| Formula | Symmetry | Case | Theory | Remark | Result |
|---|---|---|---|---|---|
| oxidation in aqueous solution of the Si-Si bond in Si(OH)-Si at a corner atom of a ten-silicon-atom cage capped with H, mimicking a (111) face, by H2O2 together with HCl | - | stepwise oxidation mechanism, with 3 additional explicit waters, etchant as a preformed complex at 1 M | PBE0-D3(BJ)/SMD//B3LYP-D4 | this method missed its lab check | Gibbs energy of the reactant complex relative to the separated reactants (25 °C) 16.1 kJ/mol; Gibbs energy of the first transition state relative to the separated reactants (Si-O forms and H transfer, 25 °C) 90.0 kJ/mol; Gibbs energy of the intermediate relative to the separated reactants (adduct, 25 °C) 83.9 kJ/mol; Gibbs energy of the second transition state relative to the separated reactants (Si-O forms, Si-Si breaks, O-O breaks and H transfer, 25 °C) 102.3 kJ/mol; Gibbs energy of the product complex relative to the separated reactants (25 °C) -468.6 kJ/mol |
| tetragonal ZrO2:Ti (P42/nmc, Ti at 12.5% of cations) | - | -2% biaxial strain relative to the polar phase's (111) plane, lowest-energy orientation for this phase, one Zr28Ti4O64 SQS cell | DFT-PBEsol | not checked against measurements; the tetragonal cell is distorted, and is tetragonal only on average | computed band gap (counting any defect levels) 3.1 eV |
| hydroxylated α-cristobalite SiO2(101) with 4.9 single silanols per nm² | - | reaction O-Ni(C5H5)* + H2 → O-NiH* + CpH (co-reactant's ligand exchange; following O-H* + NiCp2 → O-Ni(C5H5)* + CpH; the grafted Ni is bonded to one O of the surface), surface cell area 1.63 nm² | RPBE//r2SCAN+rVV10 | not checked against measurements | adsorption energy before reaction (negative if bound) 0.05 eV; reaction energy (from the separated reactants to the separated products) 1.54 eV; reaction energy (from the separated reactants to the separated products, at the best site found) 1.55 eV; reaction energy (from the separated reactants to the adsorbed products, before desorption) 0.05 eV; desorption energy of the gaseous product 1.48 eV |
| a-SiCN:H with 21 at.% H (modeled as Si46N32C26H28) | - | reaction Si-N + H2 → Si-H + H-N of one molecule with one Si-N bond, one reaction site chosen for its low-lying saddle point, scissile bond 1.94 Å, target Si with a first shell of 2 N and 2 C, leaving N shared by 3 Si at 103° and 144° to the scissile bond | PBE0-D3(BJ) on r2SCAN+rVV10 geometries | not checked against measurements; the glass is a bond-switching model; this glass's gap and easiest reactions may be those of defects | energy of the molecule beside the bond before it reacts (relative to the free gas and the empty glass) 0.30 eV |
| C-type yttrium sesquioxide | - | Bi(Y), Y site type: 6 × O at mean 2.28 Å, spin polarization 0 μB at q = -2 and 1 μB at q = -3, metastable minimum used for q = -3 | DD-r2SCAN | one charge is never the lowest (negative U); the host also self-traps holes; such values missed their lab check | emission width at 0 K (hole capture at charge -3) 0.51 eV |
| Al3Ir | #194 | freestanding [10-10]-oriented nanowire, 0.46 nm in diameter,, 8 atoms/cell, cell formula Al6Ir2 | DFT-r2SCAN | not checked against measurements; partly reconstructed from the ideal cut; magnetic here, unlike the bulk, perhaps spuriously | excess energy over the bulk crystal (0 K) 1.523 eV/atom; excess energy per nominal surface area (0 K) 1.83 J/m² |
| Zn2SnO4 (P4122) with Ce on 6.25% of the Zn sites (1.5×10²¹ cm⁻³) | - | periodic array of neutral dopants, site beside 4 O, at the undoped r2SCAN lattice, site symmetry 2, no spin-orbit coupling | HSE06 on r2SCAN geometries | not checked against measurements | shift of the valence band edge on doping (aligned at the host's cores) -0.078 eV; spectral weight kept by the valence band edge 94 %; share of the valence band edge on Ce 0.3 %; shift of the conduction band edge on doping (aligned at the host's cores) -0.075 eV; spectral weight kept by the conduction band edge 92 %; share of the conduction band edge on Ce 0.9 % |
| HfO2(001) (monoclinic, aminated, 3.8 bridging NH2 + 3.8 bridging OH per nm²) | - | surface Hf atom (bonded to 6 O and N, and to F of the adsorbate; 1.4 Å below the adsorbate-free surface's top heavy atom) beside reacted XeF2 (split into Xe (with no bond to the surface) and 2 × F (on Hf)), surface concentration Γ = 0.95 nm⁻² | PBEsol ΔSCF on r2SCAN+rVV10 geometries | its lab check passed, but had no case like this; the surface is metastable, as it has a lower form; its calibration, in a metal, may not carry over; other products may be lower; less sure for a transition metal in a compound | core-level Hf 4f7/2 binding energy (from the vacuum level of the adsorbate-free surface, calibrated to one measured line) 20.62 eV |
| subsurface O interstitial in N-terminated ε-TaN(10-11) | - | least strongly bound atom of the O adlayer (9.5 nm⁻², 8 per cell), lowest-energy site at a depth of up to 2.15 Å, other adatoms remaining on the surface | rev-vdW-DF2 | the layer reconstructs the surface, and other reconstructions may be lower; a whole plane shifted sideways, so it may depend on the slab's size | vibrational frequency of O in the fixed host (lowest of three modes) 394 cm⁻¹; vibrational frequency of O in the fixed host (middle of three modes) 511 cm⁻¹; vibrational frequency of O in the fixed host (highest of three modes) 527 cm⁻¹ |
| splitting of chemisorbed CH3CH into adsorbed CH2CH and a hydrogen adatom on Al-terminated NiAl(100) | - | - | harmonic transition-state theory on RPBE//rev-vdW-DF2 | - | log10 of the forward rate constant in s⁻¹ (200 °C) 2.3; log10 of the forward rate constant in s⁻¹ (300 °C) 4.2; log10 of the forward rate constant in s⁻¹ (400 °C) 5.5; log10 of the backward rate constant in s⁻¹ (300 °C, per site at unit coverages) 3.4 |
| bare InAs(110) | - | etch step CH3Cl(g) → CH3 (on 1 As) + Cl (on 1 In) (CH3Cl breaking its C-Cl bond), 1.57 nm² cell | r2SCAN+rVV10 | not checked against measurements | activation barrier (from the adsorbed state) 0.54 eV; transition-state energy (relative to the separated reactants) 0.00 eV; reverse barrier 1.47 eV |
| reaction MoBr4* + SiI3* → MoBr3* + SiBrI3* on hexagonal MoSi2(10-11) with Si termination | - | - | harmonic transition-state theory on RPBE//rev-vdW-DF2 | the surface itself rearranges; an adsorbate has partly split; close to its periodic image, so may depend on the cell's size; the path's real top is probably higher; only an estimate, as no saddle converged; further bonds break past the saddle | log10 of the forward rate constant in s⁻¹ (200 °C, per site at unit coverages) 4.1; log10 of the forward rate constant in s⁻¹ (300 °C, per site at unit coverages) 5.6; log10 of the forward rate constant in s⁻¹ (400 °C, per site at unit coverages) 6.7 |
| monoclinic zirconium(IV) oxide | #14 | N(O)-Mg(Zr), charge 0, spin 1/2, on the O site with 3 Zr at a mean 2.09 Å, about C1 symmetry, nucleus: O with 3 Zr at 2.15 to 2.22 Å and 1 Mg at 2.28 Å, 2.68 Å from the atom with the most spin | DFT-HSE06 | - | isotropic ¹⁷O hyperfine coupling a -7.00 MHz; axial ¹⁷O hyperfine coupling b (A∥ = a + 2b) -3.34 MHz; net spin on the atom (in its Voronoi cell) 0.019 electrons; net s spin on the atom (in its PAW sphere) 0.001 electrons; net p spin on the atom (in its PAW sphere) 0.015 electrons |
| bare tetragonal SrTiO3(001), SrO-ended | - | ordered monolayer of the thiol C6H6S (R-SH → RS* + H*, R = phenyl, H* on a surface anion), Γ = 3.3 molecules nm⁻², 1/cell | optB88-vdW on rev-vdW-DF2 geometries | this kind of calculation missed its lab check; such changes were mostly too negative | change in work function on coating (the step in the vacuum level, with no band bending) 2.95 eV |
| the reaction Si2H6* → 2 SiH3* on Si-terminated IrSi(011) (axes b < a < c) precovered with 4.4 PF3 per nm² | - | 1.57 nm² cell | RPBE//rev-vdW-DF2 | only an estimate, as no saddle converged; further bonds break past the saddle; the reactant is unbound in this method, so this means little | activation barrier from the adsorbed reactant 2.17 eV |
| wurtzite AlN | P63mc | Ge on Al's site next to Hf on Al's site, charge -1, spin 1/2, about Cs symmetry, nucleus: N with 4 Al at 1.89 to 1.91 Å, 3.5 Å from the atom with the most spin, mean of 2 alike | DD-PBE0 on HSE06 geometries | - | isotropic ¹⁴N hyperfine coupling a 6.35 MHz; axial ¹⁴N hyperfine coupling b (A∥ = a + 2b) 0.54 MHz; quadrupole coupling eQVzz/h of ¹⁴N 0.17 MHz; net spin on the atom (in its Voronoi cell) 0.022 electrons |
| initially bare Al(100), then modified (added O: 0.8 per nm²) | - | recoil ejection of O from the surface, kick along the outward normal to the O atom, which has 3 O-Al bonds to the surface and is outermost, 1.27 nm² cell at 0 K, one trajectory after a recoil of 9.129 eV | r2SCAN molecular dynamics | - | magnetic moment within the O's atomic spheres (at 61.21 fs) 1.30 μB |
| bare Ge(111), with adatoms and rest atoms (2×2) | - | etch step PF3(g) → F (on 1 Ge) + PF2 (on 1 Ge) (PF3 breaking its P-F bond), 1.66 nm² cell | r2SCAN+rVV10 | its k-points omit Γ, so the gap may be too wide | highest occupied level of the slab (before the step, relative to vacuum) -4.79 eV; lowest unoccupied level of the slab (before the step, relative to vacuum) -4.20 eV |
| Ga-Zn-O in the amorphous phase (Ga:Zn at. ratio 2:1) | - | O atom (bonded to 3 Zn; 3.62 Å from the defect) at interstitial H (charge +1; as a hydroxyl; nearest metals Zn at 2.4 Å, Ga at 2.4 Å, Ga at 2.5 Å, Zn at 2.6 Å and Ga at 2.7 Å) | LAK on r2SCAN geometries | such values missed their lab check; a learned potential made the glass | quadrupole coupling C_Q of ¹⁷O 4.72 MHz |
| bare (111)-oriented Ir | - | gain peak (mostly the Ge-H stretch of GeH3 bonded to Ir) in the infrared difference spectrum (after less before, reacting groups only, field normal to the surface, 20 cm-1 line width) of the step GeH4 → GeH3* + H*, 1.0 nm² supercell | r2SCAN+rVV10 | not checked against measurements; the product may have lower forms | infrared intensity gained (per cell, as that of one line of the same height) 18 km/mol |
| polar orthorhombic (Pca21) ZrO2 with Y on 3.12% of the cation sites and Cl on 1.56% of the anion sites | - | stress-free, one quasi-random Zr31YO63Cl cell, uniform polarization reversal through the tetragonal structure | DFT-PBEsol | not checked against measurements | switching barrier 47.5 meV per formula unit; energy of the reversed state relative to the start, with the dopants left in place 5.4 meV per formula unit; spontaneous polarization (half the charge switched along c) 53.2 μC/cm² |
| wurtzite AlN with Ga on 8.33% of the cation sites and Lu on 8.33% of the cation sites | - | stress-free, one quasi-random Al40Ga4Lu4N48 cell, uniform polarization reversal through the layered hexagonal structure | DFT (LDA) | the same calculation in r2SCAN+rVV10 missed its lab check; real films switch at far lower fields | intrinsic coercive field from the path's steepest slope (forward) 26.9 MV/cm; intrinsic coercive field from the path's steepest slope (backward) 26.9 MV/cm |
| β-Ga2O3 | C2/m | Zn on Ga's site, on the Ga site with 4 O neighbours at a mean 1.84 Å, net spin 2 μB at charge +1 and 1 μB at charge 0, in a metastable form at charge 0 | HISS | this method missed its lab check | transition level above valence band (+1/0) 1.23 eV; transition level below conduction band (+1/0) 4.16 eV |
| In-Zn-O in the amorphous phase (In:Zn at. ratio 1:2) | - | Zn atom (bonded to 4 O at 1.96 to 1.99 Å), no defects, quench #5 | LAK on r2SCAN geometries | such values missed their lab check; a learned potential made the glass | quadrupole coupling C_Q of ⁶⁷Zn 13.7 MHz |
| a-Si3N4 with 4.3 NH2/nm² and 4.3 NH/nm² | - | etch step (*N)SiF3 + HF(g) + HF(g) → *NH + HF(g) + SiF4(g) (HF breaking the last Si-N back bond, with a second HF as the proton's relay; once the site has reacted with 2 HF), initial coordination shell of the reacting Si: 3 F at 1.57, 1.58 and 1.59 Å plus 1 N at 1.68 Å, scissile bond 1.68 Å, supercell area 1.16 nm² | r2SCAN+rVV10 | this method missed its lab check on barriers; a barrierless path may exist; a better way to the gas may need less; a higher saddle may lie on the way; a proton is already shared or passed in the adsorbed state; its edge-sharing tetrahedra may be unusually reactive; one patch of a glass that a learned potential made; one site of one small amorphous model; the reference surface relaxed to a lower form; the saddle covers only a later part of the step; the surface is metastable, as it has a lower form | overall barrier (largest rise from any state to a later one, desorption included) 1.31 eV |
| aqueous-phase scission of the silicon–germanium bond in SiH2(GeH3)-GeH3 (a molecular model for SiGe) by the OH⁻ ion | - | 1 M etchant, no further explicit water, associative path | ωB97M-V/SMD//B3LYP-D4 | this method missed its lab check; with so few waters the separated reactants lie too high, so the etchant seems too reactive | electronic energy of the reactant complex relative to the separated reactants -8.4 kJ/mol; electronic energy of the first transition state relative to the separated reactants (Si-O forms) -4.4 kJ/mol; electronic energy of the first intermediate relative to the separated reactants (adduct) -49.3 kJ/mol; electronic energy of the second transition state relative to the separated reactants (Si-Ge breaks) -46.8 kJ/mol; electronic energy of the second intermediate relative to the separated reactants (with the bond broken and a new group on the center) -77.2 kJ/mol; electronic energy of the third transition state relative to the separated reactants (H transfer) -43.5 kJ/mol |
| NH2/α-Al2O3(1-102), hydroxylated (terminal OH: 4.1 nm⁻², bridging OH: 4.1 nm⁻²) | - | not dissociated, surface concentration 0.82E14 cm-2 | r2SCAN+rVV10 | - | deformation energy of the surface 0.40 eV; deformation energy of the adsorbate 0.06 eV; interaction energy of the deformed adsorbate and surface -2.24 eV; nonlocal dispersion term of the adsorption energy -0.16 eV; zero-point energy change on adsorption 0.16 eV; highest harmonic wavenumber of the adsorbate 3584 cm-1 |
| the reaction CH3OH* → CH3* + OH* on Al/Cu-terminated θ-CuAl2(101) | - | - | r2SCAN+rVV10//rev-vdW-DF2 | the same calculation in rev-vdW-DF2 missed its lab check | activation barrier from the adsorbed reactant 1.15 eV; energy of the transition state relative to the gas-phase reactant 0.31 eV |
| amorphous InGaZnO_x (In/Ga/Zn molar ratio 1/4/1) | - | O atom (bonded to 1 In, 2 Ga and 1 Zn; 3.58 Å from the defect) at an O vacancy (charge +2; the missing O was bonded to 2 In and 1 Ga; nearest metals In at 2.3 Å, Ga at 2.7 Å, In at 2.8 Å, Ga at 3.1 Å and Ga at 3.3 Å) | DFT-r2SCAN | such values missed their lab check; a learned potential made the glass | quadrupole coupling C_Q of ¹⁷O -4.44 MHz; field-gradient asymmetry η 0.15 |
| amorphous InGaZnO_x (In/Ga/Zn molar ratio 1/3/6) | - | Zn atom (neighbours O at 1.89, 1.95, 1.97 and 2.00 Å; nearest metal Ga at 3.10 Å; 3.9 Å from the defect) at an O vacancy holding one H (charge 0; as H on metal; the missing O was bonded to 4 Zn; nearest metals Zn at 1.8 Å, Zn at 2.2 Å, Zn at 2.8 Å, Zn at 2.9 Å and In at 3.4 Å) | DFT-r2SCAN | a learned potential made the glass; it may ionize in a larger cell; this form is never the stable one in HSE06 | net s spin on the atom (in its PAW sphere) 0.004 electrons; net p spin on the atom (in its PAW sphere) 0.003 electrons; net d spin on the atom (in its PAW sphere) 0.001 electrons |
| Ga-Zn-O in the amorphous phase (Ga:Zn at. ratio 5:1) | - | Ga atom (with a share of the trapped electrons; neighbours O at 1.86, 1.94 and 1.94 Å; nearest metal Ga at 2.54 Å; 4.01 Å from the defect) at interstitial H (charge -1; as a hydroxyl; nearest metals Ga at 2.3 Å, Ga at 2.3 Å, Zn at 3.0 Å, Ga at 3.0 Å and Ga at 3.1 Å) | HSE06 ΔSCF on r2SCAN geometries | not checked against measurements; a learned potential made the glass; the structure isn't a minimum in HSE06; metals trap two of the electrons; without the cell's charged background, about 0.2 eV higher per unit of positive charge | core-level Ga 2p binding-energy shift (relative to its element's mean in the defect-free film) -0.30 eV |
| aqueous oxidation of the Si-Si bond of Si(OH)3-SiH2BH3⁻ (a cluster model of boron-doped silicon) by peracetic acid | - | extra explicit H2O: 3, etchant: 1 mol/L, reaction type: multistep oxidation | r2SCAN-D4/SMD//B3LYP-D4 | this method missed its lab check | Gibbs energy of the reactant complex relative to the separated reactants (25 °C) 9.3 kJ/mol; Gibbs energy of the first transition state relative to the separated reactants (Si-O forms, 25 °C) 78.0 kJ/mol; Gibbs energy of the first intermediate relative to the separated reactants (adduct, 25 °C) 58.1 kJ/mol; Gibbs energy of the second intermediate relative to the separated reactants (adduct, 25 °C) 46.9 kJ/mol; Gibbs energy of the third transition state relative to the separated reactants (Si-O forms, Si-Si breaks, O-O breaks and 2 H transfers, 25 °C) 38.9 kJ/mol; Gibbs energy of the product complex relative to the separated reactants (25 °C) -531.5 kJ/mol |